crystal, case, method, remark, Bader charge of Bi at its equilibrium site [e], volume enclosed by the zero-flux surfaces around Bi at its equilibrium site [Å^3], "Bi magmom, relaxed site [μ_B]", separation of the bismuth atom from its closest neighbor in the relaxed state [Å]
an extra Bi atom in amorphous Ta4N, "relaxed from the largest voids, mean over sites", r2SCAN meta-GGA, a learned potential made the glass, -0.88, 24.2, 0, 2.74